First-principles data

- NaLiLu2O4 in R3m, No. 160: HSE06 calculated bandgap energy 5.04 eV
- Li5SbS4 in R-3m, No. 166: r2SCAN calculated bandgap energy 1.46 eV
- ordered Mg0.5Zn0.5Se in I-42d, No. 122: HSE06 calculated bandgap energy 2.97 eV
- Tl2PdF6 in Fm-3m, No. 225: HSE06 calculated bandgap energy 3.07 eV
- PtSeS in Pc, No. 7: HSE06 calculated bandgap energy 2.13 eV
- CoFeBO4 in Pnma, No. 62: r2SCAN calculated bandgap energy 0.76 eV
- C8H6O4S2 in P-1, No. 2: r²SCAN+D4 calculated bandgap energy 1.91 eV
- CsAuO2 in Cmcm, No. 63: DD-r²SCANH with spin-orbit coupling calculated bandgap energy 4.75 eV
- LiGeN in R-3m, No. 166: HSE06 calculated bandgap energy 1.93 eV
- Ba2BiH in Pnma, No. 62: HSE06 calculated bandgap energy 1.48 eV
- MgF2·3H2O in C2/m, No. 12: GW (G0W0@r²SCAN) calculated bandgap energy 10.20 eV
- K2NaYBi2 in P-4m2: HSE06 calculated bandgap energy 1.52 eV
- Rb2TeBr2F4 in I4/mmm: DD-r²SCANH with spin-orbit coupling calculated bandgap energy 4.16 eV
- CsBaSnSbTe2 in Cmcm, No. 63: PBE calculated bandgap energy 0.39 eV
- PbSnF6 in R-3, No. 148: PBE calculated bandgap energy 4.93 eV
- B3 aluminum arsenide: HSE06 calculated bandgap energy 2.08 eV; vs expt.: band gap 2.15 eV (zincblende, 298 K)
- Ni3AsO6 in P2/m: r²SCAN+U calculated bandgap energy 0.98 eV
- CaAgPb in Pnma, No. 62: r2SCAN calculated bandgap energy 0.00 eV
- Li2ZnSiO4 in C2221: DD-r²SCANH with spin-orbit coupling calculated bandgap energy 8.01 eV
- Cs2CoSe2 in Ibam, No. 72: HSE06 calculated bandgap energy 3.18 eV
- rock-salt CoO in Fm-3m: r²SCAN+rVV10 calculated bandgap energy 0.82 eV
- CsSrTeCl in P4/mmm, No. 123: HSE06 calculated bandgap energy 2.73 eV
- Co(IO3)3 in R-3, No. 148: HSE06 calculated bandgap energy 2.65 eV
- lead germanate (Pb5Ge3O11) in P-6, No. 174: r2SCAN calculated bandgap energy 2.70 eV; vs expt.: Pb5Ge3O11 (P3): band gap 3.2 eV (single crystal, approximate)